Calculated properties

monoclinic ReMoS<sub>2</sub>Te<sub>2</sub> in Pm, at 4 GPa by DFT-LDA (remark: doubtful: the average over energy may be far from the value at the Fermi level itself, and can even change the other way) -> density of states within about 0.4 eV of the Fermi energy 0.235 states/eV per atom
hexagonal Mo<sub>5</sub>W<sub>2</sub>N<sub>7</sub> in P-6m2 by DFT (PBE) -> density of states within about 0.4 eV of the Fermi energy 0.563 states/eV per atom